Formula & Symmetry & System & Theory & Remark & Result \\
\hline
α-quartz SiO2(0001) with 9.7 geminal silanols per nm² & - & ordered monolayer of the aminosilane C11H19NSi (O-H* + R-SiMe2(NMe2) → O-SiMe2R* + HNMe2, R = benzyl), 3.25 molecules per nm², 2 per cell & rev-vdW-DF2 & this kind of calculation missed its lab check; such tilts were far too large & mean tilt of the tails from the surface normal 28.5 degrees \\
aqueous conversion of [Ru(C2H5O7P2)(OH)(H2O)2] (octahedral, triplet, ligand bound by 1 alcohol O and 2 phosphoryl O, protonated at phosphoryl O ×2) to [Ru(C2H6O7P2)(OH)2(H2O)2] (octahedral, triplet, ligand bound by 2 phosphoryl O, protonated at alcohol O and phosphoryl O ×2) & - & balanced by liquid water; ligand, in any protonation state: 1-hydroxyethane-1,1-diphosphonate & ωB97M-V/SMD//B3LYP-D4 with 12 explicit outer waters and a learned potential's vibrations & not checked against measurements; unsure by about 10 kJ/mol & standard Gibbs energy change at 25 °C 27.0 kJ/mol \\
amorphous SiBCN with 8% H (modelled as Si28B24N54C8H10) & - & one NO molecule, at one cell's bottleneck, in a ring of 8 Si, 3 B and 11 N atoms, centred 1.95 Å from the nearest atom of the undisturbed glass, closest contact O to H 2.00 Å & r2SCAN+rVV10 & not checked against measurements; the glass is a bond-switching model; the search can miss sites where the gas takes an electron or reacts; for the intact gas, which may also react with the glass; counted from a lower form of the glass & barrier to diffusion (highest point of the easiest path through the glass, relative to the lowest site) 1.19 eV \\
InGaZnO4 & P2/m & Li on Zn's site next to N on O's site, with its cations ordered, on the O site with 2 Ga + 2 Zn neighbours at a mean 2.03 Å, net spin 1 μB at charge -1 and 0 μB at charge -2 & DFT-r2SCAN & the pair isn't bound at some charges; one charge would lose its carrier to a band; such values missed their lab check & relaxation energy (charge -1, from the geometry of charge -2) 1.40 eV; Huang Rhys factor (charge -1, from the geometry of charge -2) 65; effective phonon energy (charge -1, along the -1/-2 configuration coordinate) 19 meV; relaxation energy (charge -2, from the geometry of charge -1) 1.02 eV; Huang Rhys factor (charge -2, from the geometry of charge -1) 40; effective phonon energy (charge -2, along the -1/-2 configuration coordinate) 21 meV \\
O$_{3}$ adsorbed on the bare (10-10) facet of Ru & - & coverage 1.09 per nm², intact & vdW-DF2 & the same calculation in r2SCAN+rVV10 missed its lab check; at best metastable, as a reacted form is lower in r2SCAN+rVV10 & adsorption energy (negative if bound) -3.72 eV \\
HfO2 & Pca21 & Ti on Hf's site next to Zr on Hf's site, charge -2, spin 1, about C1 symmetry, nucleus: O with 1 Zr at 2.03 Å, 1 Hf at 2.04 Å and 1 Ti at 2.15 Å, 2.15 Å from the atom with the most spin & PBEsol on HSE06 geometries & the electron may be partly the host's own; the sign means little, as η is near 1 & quadrupole coupling eQVzz/h of ¹⁷O 1.11 MHz \\
O vacancy with 2 Al substituting for 2 neighboring Hf near the a-HfO$_{2}$/a-InGaZnO$_{4}$ interface & - & 5.7 Å into the amorphous HfO2 from interface 1 & DFT-HSE06 & one site in one model; the defect moves or rebonds away from this site & net spin moment (charge state +3) 1 μB; largest Hirshfeld spin of one atom, on O (charge state +3) 0.57 μB \\
α-aluminum oxide & R-3c, rhombohedral & defect pair of substitutional calcium on the aluminum site and substitutional silicon on the aluminum site, in its lowest form at each charge & DFT-HSE06 & not checked against measurements & transition level above valence band (+1/0) 0.71 eV; pressure coefficient of the transition level's height above the valence band (+1/0) -4 meV/GPa; pressure coefficient of the transition level's depth below the conduction band (+1/0) 56 meV/GPa \\
H loss from SiH$_{4}$* to give SiH$_{3}$* and H* on the Si-terminated (112) facet of tetragonal-phase WSi$_{2}$ already carrying 16.9 F adatoms per nm² & - & 1.24 nm² cell & RPBE//rev-vdW-DF2 & the surface itself rearranges; the layer has a lower arrangement that the search missed; the layer rearranges into a higher form than its reference, and a lower one may exist; may include a further rebuilding of the surface; the reactant is unbound in this method, so this means little & activation barrier from the adsorbed reactant 2.36 eV \\
AlMe2(OiPr) adsorbed on GaN(0001), with NH2 on three in four of the top Ga atoms and NH3 on the rest & - & coverage 0.95 per nm², intact & r2SCAN+rVV10 & the slab has an unscreened polarization field & deformation energy of the surface 0.71 eV; deformation energy of the adsorbate 0.86 eV; interaction energy of the deformed adsorbate and surface -3.10 eV; nonlocal dispersion term of the adsorption energy -0.51 eV \\
amorphous Si$_{2}$N$_{2}$O surface with 1.7 NH$_{2}$/nm², 3.4 OH/nm² and 3.4 NH/nm² & - & etch step (*N)(*O)2Si(OH) + H2O(g) → (*O)2Si(OH)2 + *NH (H2O breaking the Si-N back bond, with a neighbouring group of the surface as the proton's relay), at the Si that starts bonded to O at 1.62, O at 1.63, O at 1.63 and N at 1.71 Å, whose 1.71 Å bond breaks, 1.18 nm² cell & HSE06-D3(BJ)//r2SCAN+rVV10 & r2SCAN+rVV10 missed its lab check on barriers; a higher saddle may lie on the way; a lower path may exist; its edge-sharing tetrahedra may be unusually reactive; one patch of a glass that a learned potential made; one site of one small amorphous model; the surface is metastable, as it has a lower form & activation barrier (from the adsorbed state) 1.37 eV; transition-state energy (relative to the separated reactants) 0.41 eV; reverse barrier 0.74 eV \\
scandium trialuminide & Pm-3m, cubic & Rh randomly substituted for Al, 12.0 per 100 lattice sites, or 16% of the Al sites & DFT-PBEsol & - & typical distance from Rh to the nearest Rh 2.97 Å; typical distance from Rh to the nearest Sc 2.80 Å; typical distance from Rh to the nearest Al 2.69 Å; typical distance from Sc to the nearest Sc 3.98 Å; typical distance from Sc to the nearest Al 2.81 Å; typical distance from Al to the nearest Al 2.75 Å \\
otherwise H-covered Ge(001)-2×1, with its top layer of Si & - & reaction Cl* + H* → HCl(g) (recombinative desorption) at the two atoms of one dimer (Si-Cl and Si-H), 2.56 nm² cell & HSE06-D3(BJ)//r2SCAN+rVV10 with a ωB97M-V cluster correction & not checked against measurements & reaction energy (to the separated products) 3.10 eV \\
Re & P63/mmc & free-standing 0.56 nm diameter [10-10] nanowire, 8 atoms per repeat & PBEsol on rescaled r2SCAN geometries & this method missed its lab check on elements' work functions & work function 3.99 eV \\
intermediate in the aqueous cleavage of the Si-O bond of SiH2(SiH3)-OH (a cluster model of silicon) by OH⁻ & - & 3 further explicit waters, etchant at 1 mol/L, associative path; at this point: adduct & ωB97M-V/SMD//B3LYP-D4 & - & Si-O Wiberg bond order (bond to the leaving group) 0.48; intrinsic atomic orbital charge on the central Si 0.90 e; intrinsic atomic orbital charge on the leaving O -0.93 e \\
4H-silicon carbide & P6$_{3}$mc, hexagonal & defect pair of substitutional chlorine on the carbon site and oxygen in an interstitial position, 4H polytype, charge 0, Cs symmetry & RPBE at r2SCAN's lattice & - & mean distance from O to 2 Si neighbours (for the defect's O) 1.706 Å \\